First-principles data

Within DFT-r2SCAN, diffusion of the interstitial N along the coincidence interface of NiAl(110) with N-terminated wurtzite AlN(000-1) (matched at 8:11 surface cells, rotated by 12.4°, AlN strained by 3.7% and -2.7%) (remark: this method missed its lab check; an idealized interface) is found to have a ΔEm ([001]) of 1.94 eV, a ΔEm ([1-10]) of 1.94 eV, a lowest activation energy for migration along the boundary minus that in the bulk of 1.40 eV and a migration barrier in the easiest direction minus the bulk's, plus the segregation energy of -0.81 eV. Mn migration by the interstitial mechanism in cubic Y2O3 [Ia-3] (path: the lowest for long-range travel, charge +2) was studied in DFT-HSE06 (remark: not checked against measurements), where its diffusion energy barrier equals 0.76 eV. Within DFT-r2SCAN, Sn interstitial migration in TiSi2 [Cmcm, #63] (b > c > a) (remark: not checked against measurements) is found to have a migration barrier Em (∥ [001]) of 2.15 eV, a migration energy in the (010) plane of 2.18 eV, an activation energy for migration in three dimensions of 3.22 eV and a solution energy at the highest saddle point, relative to bulk Sn of 8.08 eV. Au interstitial migration in zircon-type HfSiO4 (path: the lowest for long-range travel along one line, charge -1) was studied in DFT-PBEsol (remark: not checked against measurements), where its diffusion energy barrier equals 0.37 eV. Vacancy-mediated migration of Ca in WC [P-6m2, #187] (occupying the W lattice site, associated with a missing W atom) was studied in optB86b-vdW on r2SCAN geometries (remark: not checked against measurements; activation energies built on it missed their lab check), where its migration energy in the (001) plane equals 4.35 eV, its upper bound on the migration barrier for three-dimensional diffusion equals 4.42 eV and its E_saddle,max (solute hops) − E_min (solute–vacancy pair) equals 1.00 eV. Within DFT-r2SCAN, vacancy-mediated migration of Pd in MoSi2 [I4/mmm, #139] (occupying the Si lattice site, associated with a missing Si atom) (remark: not checked against measurements; an upper bound; activation energies built on it missed their lab check) is found to have a migration energy in the (001) plane of 1.08 eV, an upper bound on the migration barrier for three-dimensional diffusion of 2.61 eV and an E_saddle,max (solute hops) − E_min (solute–vacancy pair) of 0.34 eV. Within DFT-r2SCAN, diffusion of the pair of substitutional B and a vacancy on Si sites along the Σ3 (111)[1-10] symmetric tilt grain boundary in fluorite NiSi2 (remark: not checked against measurements) is found to have a ΔEm ([1-10]) of 1.58 eV, a ΔEm ([11-2]) of 1.58 eV, a lowest activation energy for migration along the boundary minus that in the bulk of 0.03 eV and a migration barrier in the easiest direction minus the bulk's, plus the segregation energy of 1.05 eV. Within RPBE, diffusion of the pair of substitutional P and a vacancy on Al sites in bulk CsCl-type RhAl (remark: not checked against measurements) is found to have an energy barrier for migration of 2.13 eV. Within optB86b-vdW on r2SCAN geometries, Ni migration by the interstitial mechanism in Mo3Si [Pm-3n] (remark: not checked against measurements) is found to have an activation energy for migration in three dimensions of 0.49 eV and a solution energy at the highest saddle point, relative to bulk Ni of 4.96 eV. diffusion of the substitutional Zn–V_Ru complex along the [1-10]-axis Σ3 (112) symmetric tilt grain boundary of RuAl (CsCl type) was studied in DFT-PBEsol (remark: not checked against measurements), where its ΔEm ([1-10]) equals 2.49 eV. Vacancy-mediated migration of Be in NbN [P-6m2, #187] (occupying the Nb lattice site, associated with a missing Nb atom) was studied in RPBE on r2SCAN geometries (remark: not checked against measurements; activation energies built on it missed their lab check), where its migration energy in the (001) plane equals 2.55 eV, its upper bound on the migration barrier for three-dimensional diffusion equals 2.60 eV and its E_saddle,max (solute hops) − E_min (solute–vacancy pair) equals 0.74 eV. Within DFT-HSE06, Sb interstitial migration in ZrSiO4 [I41/amd, #141] (path: the lowest for long-range travel along one line, charge +3) (remark: not checked against measurements) is found to have a diffusion energy barrier of 1.88 eV, an activation volume for migration (positive when the barrier increases with pressure) of -1.7 Å³, a biaxial strain sensitivity of the activation energy for migration, (001) plane, tension positive of 8 meV/% and a strain sensitivity of the diffusion (migration) barrier, ∂Em/∂ε, uniaxial stress along [100], tension positive of 4 meV/%.